{"compound": "an O vacancy with added F near the interface of amorphous Al2O3 on amorphous SiO2", "system": "0.6 Å into the amorphous Al2O3 from interface 1", "method": "HISS", "remark": "one site in one model; includes a wider rearrangement of the stack; an unsure charge correction; the same calculation in HSE06 missed its lab check", "+1/-1 CTL referenced to the VBM of amorphous Al₂O₃ [eV]": 5.42}